First-principles data

- Mn2SbPSe6, free-standing 2D crystal: DFT-PBE mean nearest-neighbor separation 2.439 Å, thickness excluding van der Waals radii 3.559 Å, a 6.518 Å, avg. distance from P to its 4 NNs 2.368 Å, avg. distance from Sb to its 4 NNs 2.705 Å